First-principles data

formula; symmetry; functional; remark; DOS near EF (about ±0.2 eV) [states/eV per atom]; spin polarisation in the vicinity of the Fermi level [%]
Sr2FeSnO6; P4/mmm; LDA; doubtful; 0.125; -21.63